Computed values

We ran DFT-r2SCAN on tetragonal YAgSe2 in P-42_1m and found that its G-modulus is 28 GPa and its Young's modulus E is 73 GPa. We ran r2SCAN+U on monoclinic SrCa7PbCu7F32 in P2 and found that its G-modulus is 33 GPa and its Young's modulus E is 87 GPa. We ran DFT-r2SCAN on orthorhombic MgScCrS4 in Imma and found that its G-modulus is 31 GPa and its Young's modulus E is 82 GPa. When monoclinic CaNb2C3 in C2/m is calculated with DFT-r2SCAN, the G-modulus is 153 GPa and the Young's modulus E is 368 GPa.